Task: estimate the DFT-HSE06 result for Nb substituting for Ti in tausonite (strontium titanium trioxide) (remark: further charges may be stable; The perfect crystal gains by a distortion that a defect or a carrier set off in another calculation, so it is probably unstable at 0 K, and these numbers are for the undistorted form).
Answer: trap level Et − Ev (+1/0) 3.34 eV and trap depth Ec − Et (+1/0) 0.00 eV